Computed values

compound	case	theory	remark	¹⁷O QCC (C_Q) [MHz]	ηQ
amorphous InGaZnO4 quenched at 3 K/ps	O atom (neighbours Ga at 1.86 Å (which has 4 O), Zn at 1.98 Å (5 O), Ga at 2.09 Å (6 O), In at 2.39 Å (3 O); 3.49 Å from the defect) at an O vacancy (charge 0; the missing O was bonded to 1 In, 1 Ga and 2 Zn; nearest metals In at 1.5 Å, Ga at 1.8 Å, Zn at 2.2 Å, Zn at 2.7 Å and Ga at 3.5 Å)	r²SCAN	such values missed their lab check; a learned potential made the glass; includes a lasting rearrangement of the glass	2.99	0.80